Calculated properties

Crystal & Symmetry & Functional & Density of states within about 0.2 eV of the Fermi level [states/eV per atom] & Mean Fermi velocity [10⁵ m/s] \\
\hline
NbTiCN & P4/mmm, #123 & DFT-PBE & 0.374 & 7.396 \\